First-principles data

formula, symmetry, theory, hole mass (harmonic mean over directions) [m_e], shear modulus (Hill average) [GPa], Young's modulus (Hill average) [GPa], Poisson's ratio (Hill average), longitudinal speed of sound in a polycrystal [km/s], transverse speed of sound in a polycrystal [km/s]
aluminum niobate, "Cmcm, #63", DFT-r2SCAN, 1.342, 51.98, 134.0, 0.288, 6.351, 3.463